First-principles data

At the r2SCAN meta-GGA level, EuMn4Al8 (#139) shows an E_f of -0.3 eV per atom.

According to r²SCAN+rVV10, HgSnCl2 (R-3m) has an E_f of -0.7 eV per atom.

At the r2SCAN meta-GGA level, MgRh2Cu (#12) shows an E_f of -0.2 eV per atom.

According to r2SCAN meta-GGA, Sr3Pd4In2 (#12) has an E_f of -0.7 eV per atom.